Calculated properties

Task: estimate the SG4 result for V2ScYO8 [#119].
Answer: longitudinal wave velocity of the polycrystalline aggregate 7.242 km s⁻¹, polycrystalline shear wave velocity 3.568 km s⁻¹ and Debye temperature derived from elastic moduli 514.9 K